Calculated properties

## monoclinic RaAsS3 (space group C2/m, No. 12)
r²SCAN+rVV10 results
crystal density: 4.72 g/cm3
E_hull (compound itself excluded from the hull): 11 meV atom⁻¹
cohesive energy: 3.93 eV per atom

## tetragonal Ca(SCN)2 (calcium thiocyanate) (space group P-4m2, No. 115)
r²SCAN results
magnetization M: 0.0 Bohr magnetons per atom